First-principles data

crystal & case & method & remark & result \\
\hline
polar orthorhombic (Pca21) ZrO2 with Ti on 6.25% of the cation sites & (111) film at 0% biaxial strain, one quasi-random Zr30Ti2O64 cell & r²SCAN & not checked against measurements & mean static dielectric constant at fixed strain 28.3; ε$_⊥$ (static, normal to the film plane, fixed strain) 28.3; ⟨ε$_∞$⟩ 5.13; static dielectric constant along the long a axis at fixed strain 23.1; clamped static relative permittivity along b 30.5; ε$_{33}$^S (static, polar axis c) 31.4 \\
polar orthorhombic (Pca21) ZrO$_2$ with Gd on 6.25% of the cation sites and Ta on 6.25% of the cation sites & stress-free, one quasi-random Zr28Gd2Ta2O64 cell & r2SCAN+rVV10 & - & mean static dielectric constant at fixed strain 25.7; static dielectric constant along the long a axis at fixed strain 21.9; clamped static relative permittivity along b 27.8; ε$_{33}$^S (static, polar axis c) 27.3 \\
P21/c HfO$_2$ with 6.25% of the cations replaced by Ti & clamped to the polar phase's (111) plane at +3% biaxial strain, in its own lowest orientation, one quasi-random Hf30Ti2O64 cell & LDA & not checked against measurements & mean static dielectric constant at fixed strain 20.0; strain-clamped static relative permittivity normal to the film, long axis at about 55° and twofold axis at about 55° to the normal, which lies in the obtuse angle 20.3; ⟨ε$_∞$⟩ 5.27; ε$_{min}$^S (static, smallest principal value) 15.7; intermediate principal clamped static permittivity ε^S 21.2; maximum principal static dielectric constant, strain-clamped 23.0 \\
rutile-based superlattice of TiO$_2$ and HfO$_2$ layered parallel to the (001) plane & 7 and 1 cation planes in turn, stress-free, space group Pmna, the ideal rutile cell's axes a ≤ b, single domain at 0 K and fixed strain & LDA & the same calculation in r2SCAN+rVV10 missed its lab check; undoped rutile TiO2 comes out much too soft & directionally averaged static relative permittivity ε$_r$ 174; static dielectric constant along the stacking direction 231; ε$_a$(0) 145; static relative permittivity along the b axis 145; c-axis static κ 231 \\
perovskite (SrTiO$_3$)_4 containing 1 Ti-site Nb and 1 O-site N & lowest arrangement found, stress-free, space group P4, pseudocubic axes a ≤ b ≤ c, single domain at 0 K and fixed strain & r2SCAN+rVV10 with PBEsol's Born charges and ε∞ & this method missed its lab check; a very soft mode makes the permittivity uncertain along one axis; functionals disagree on whether it's polar; the cell is polar, so this may be a frozen ferroelectric's response; omits the quantum motion that keeps real SrTiO3 non-polar & directionally averaged static relative permittivity ε$_r$ 197; ε$_a$(0) 276; static relative permittivity along the b axis 276; c-axis static κ 39.4 \\
Sr-doped tetragonal (P42/nmc) HfO$_2$ with Sr on 3.12% of cation sites and compensating vacancies on 1.56% of O sites & clamped to the polar phase's (001) plane at -2% biaxial strain, in its own lowest orientation, one quasi-random Hf31SrO63 cell & PBEsol & the same calculation in r2SCAN+rVV10 missed its lab check; the tetragonal cell is distorted, and is tetragonal only on average; linear only in small fields & mean static dielectric constant at fixed strain 32.4; static permittivity normal to the film at fixed strain, with its fourfold axis in the film's plane 41.0; ε$_{min}$^S (static, smallest principal value) 25.1; intermediate principal clamped static permittivity ε^S 29.0; maximum principal static dielectric constant, strain-clamped 43.1 \\
perovskite BaTiO3 with 4 Zr for Ti in 8 formula units & one quasi-random cell, stress-free, space group Cc, pseudocubic axes a ≤ b ≤ c, single domain at 0 K and fixed strain & PBEsol & the same calculation in r2SCAN+rVV10 missed its lab check; the cell is polar, so this may be a frozen ferroelectric's response & directionally averaged static relative permittivity ε$_r$ 85.1; ε$_a$(0) 76.9; static relative permittivity along the b axis 89.2; c-axis static κ 89.2 \\
polar orthorhombic ZrO$_2$ (space group 29) with cation-site Er at 6.25% and compensating O vacancies on 1.56% of the O sublattice & (001) film at 0% biaxial strain, one quasi-random Zr30Er2O63 cell & PBEsol & not checked against measurements & mean static dielectric constant at fixed strain 26.4; ε$_⊥$ (static, normal to the film plane, fixed strain) 28.7; ⟨ε$_∞$⟩ 5.42; static dielectric constant along the long a axis at fixed strain 22.3; clamped static relative permittivity along b 28.2; ε$_{33}$^S (static, polar axis c) 28.7 \\
P42/nmc-phase Hf$_{0.5}$Zr$_{0.5}$O$_2$ with 6.25% Y and 6.25% Sc cation substitution, compensated by vacancies on 3.12% of the O sites & stress-free, one quasi-random Hf14Zr14Y2Sc2O62 cell & PBEsol & the same calculation in r2SCAN+rVV10 missed its lab check; the tetragonal cell is distorted, and is tetragonal only on average & mean static dielectric constant at fixed strain 35.4; ε$_{min}$^S (static, smallest principal value) 22.9; intermediate principal clamped static permittivity ε^S 38.1; maximum principal static dielectric constant, strain-clamped 45.2 \\
monoclinic ZrO$_2$ (P21/c) & clamped to the polar phase's (001) plane at -1% biaxial strain, in its own lowest orientation & r²SCAN & not checked against measurements & mean static dielectric constant at fixed strain 19.6; static relative permittivity perpendicular to the film plane, strain held fixed, long axis along the normal and twofold axis lying in the plane 16.4; ⟨ε$_∞$⟩ 4.89; ε$_{min}$^S (static, smallest principal value) 16.1; intermediate principal clamped static permittivity ε^S 21.0; maximum principal static dielectric constant, strain-clamped 21.7 \\
Fe-doped tetragonal (P42/nmc) HfO$_2$ with Fe on 12.5% of cation sites and compensating vacancies on 3.12% of O sites & stress-free, one quasi-random Hf28Fe4O62 cell & PBEsol & the same calculation in r2SCAN+rVV10 missed its lab check; the tetragonal cell is distorted, and is tetragonal only on average & mean static dielectric constant at fixed strain 27.8; ε$_{min}$^S (static, smallest principal value) 24.0; intermediate principal clamped static permittivity ε^S 27.9; maximum principal static dielectric constant, strain-clamped 31.5 \\
tetragonal (P42/nmc) HfO2 with Al on 6.25% of the cation sites and compensating vacancies on 1.56% of the O sites & clamped to the polar phase's (111) plane at +3% biaxial strain, in its own lowest orientation, one quasi-random Hf30Al2O63 cell & r2SCAN+rVV10 & this method missed its lab check; the tetragonal cell is distorted, and is tetragonal only on average & mean static dielectric constant at fixed strain 36.6; clamped static out-of-plane κ for a fourfold axis about 55° to the film normal 26.8; ε$_{min}$^S (static, smallest principal value) 18.6; intermediate principal clamped static permittivity ε^S 31.5; maximum principal static dielectric constant, strain-clamped 59.9 \\